Simulation summary

amorphous InGaZnO4 with a low mass density of 5.53 g cm⁻³, O atom (neighbours Ga at 1.84 Å (which has 4 O), Ga at 1.87 Å (4 O), Zn at 2.00 Å (4 O); 2.7 Å from the defect) at an O vacancy holding one H (charge -1; as H on metal; the missing O was bonded to 1 In, 1 Ga and 1 Zn; nearest metals Zn at 1.8 Å, In at 2.4 Å, Ga at 2.8 Å, In at 2.9 Å and Zn at 3.0 Å)
functional: r2SCAN ΔSCF
remark: not checked against measurements; a learned potential made the glass; metals trap two of the electrons, and in HSE06 such forms are almost never as stable as charge +1; includes a lasting rearrangement of the glass; without the cell's charged background, about 0.2 eV higher per unit of positive charge
E_B(O 1s) − ⟨E_B(O 1s, defect-free film)⟩: 0.91 eV